{"compound": "(100)-oriented tetragonal GdPd2P2 surface", "space_group": "I4/mmm, No. 139", "system": "6.2 Å thin film", "method": "PBE", "work function Φ [eV]": 4.04}
{"compound": "monoclinic Na2AgIn3S6", "space_group": "C2/m, No. 12", "method": "r2SCANh", "theoretical largest Eg near the Fermi energy [eV]": 1.870, "theoretical occupied-unoccupied gap [eV]": 1.870}
{"compound": "Cd4HgS5", "space_group": "I-4m2", "method": "PET-OMAD-S (machine-learned potential)", "volume [Å³ per atom]": 24.8}
{"compound": "(010)-oriented Pt2Mo-type VNi2 surface", "system": "8.9 Å thin film", "method": "PBE", "work function Φ [eV]": 4.51}
{"compound": "Cd3SSe2", "space_group": "R3", "system": "As substituting for S (site 2 of 2), 1 in 4", "method": "TPSS", "remark": "doubtful: it includes the strain energy of another functional's geometry", "energy of substitution [eV]": 2.18}
{"compound": "orthorhombic LiB2C4", "space_group": "Amm2, No. 38", "system": "v_C[0] (site 1 of 3), 28-atom host supercell", "method": "WC", "electronic DOS in a window of about ±0.4 eV centered on the Fermi energy [states/eV per atom]": 0.095}
{"compound": "orthorhombic BN", "space_group": "Fmm2, No. 42", "system": "atomically thin sheet, thickness of 2 layers", "method": "r²SCAN", "E_vac − E_VBM [eV]": 5.97}
{"compound": "monoclinic VCo4Ni3Si4", "space_group": "Pm, No. 6", "method": "PBE", "electronic DOS in a window of about ±0.4 eV centered on the Fermi energy [states/eV per atom]": 0.816}